At the PBEsol level, chalcopyrite AgAlSe2 (I-42d) shows a bulk modulus of 62 GPa.
At the PET-OMat-S (machine-learned potential) level, Ti4As5 (I4/m, #87) shows a bulk modulus of 90 GPa.
According to SevenNet-0 (machine-learned potential), Pd3Ir (Pm-3m, #221) has a bulk modulus of 192 GPa.
According to PET-OMAD-S+D3(BJ) (machine-learned potential), Al2Te2ClBr (Cm, #8) has a bulk modulus of 19 GPa.
According to MACE-MPA-0 (machine-learned potential), Ta2K3SbO9 (P-3m1, #164) has a bulk modulus of 163 GPa.
At the PET-OMAD-S (machine-learned potential) level, ZnMgSi (F-43m, #216) shows a bulk modulus of 74 GPa.
At the PBEsol level, NbCu3Se3Te (R3m, #160) shows a bulk modulus of 40 GPa.
According to PET-MAD-S 1.6 (machine-learned potential), Al3PAs2 (P63mc) has a bulk modulus of 73 GPa.
According to r2SCAN, FeNiPt8 (P2/m) has a bulk modulus of 250 GPa.
According to PET-MAD-S 1.6 (machine-learned potential), GaInB3As5 (Cm, #8) has a bulk modulus of 96 GPa.
At the PET-MAD-S 1.6 (machine-learned potential) level, SnPb5Te6 (C2/m, #12) shows a bulk modulus of 38 GPa.
According to PBEsol, ZnCd3S3Te (P3m1, #156) has a bulk modulus of 56 GPa.